DFT results

Within GGA-PBEsol, the band of the Si-C stretch of CH3 bonded to Si (mixed with the wag of SiH2 bonded to C and Ge; one mode per cell) at the reacting site after the step SiH3CH3(g) → SiH2CH3* + H* (at the two atoms of one dimer (bare Ge and bare Ge)) on otherwise H-passivated Si(001)-(2×1) surface (2.4 nm² per periodic cell) (remark: not checked against measurements; the product may have lower forms) is found to have an IR intensity per cell with the field normal to the surface of 11 km/mol.
Within rev-vdW-DF2, the band of the bend of OH bonded to Hf (mixed with the Hf-O stretch of OH bonded to Hf; bend of OH bonded to Hf and Si; one mode per cell) at the reacting site after the step Hf-O-H* + SiCl4 → Hf-O-SiCl3* + HCl (earlier: HfCl4 binds at O-H and loses Cl as HCl, then H2O replaces the grafted group's Cl with OH, releasing HCl (three times)) on α-cristobalite SiO<sub>2</sub>(101) slab bearing 4.9 single silanols (≡Si-OH) per square nanometer of surface (1.6 nm² per periodic cell) (remark: not checked against measurements; the product may have lower forms; less sure, as it couples to atoms that were held) is found to have an IR intensity per cell with the field normal to the surface of 7.7 km/mol.
Within r2SCAN+rVV10, the band of the antisymmetric N-H stretch of weakly hydrogen-bonded NH2 bonded to Si (5 modes per cell) at the reacting site before the step N-H* + Hf(NEtMe)4 → N-Hf(NEtMe)3* + HNEtMe on β-Si3N4(0001) with 6.0 NH2 and 6.0 NH per nm² (1.5 nm² cell) (remark: not checked against measurements) is found to have an IR intensity per cell with the field normal to the surface of 18 km/mol.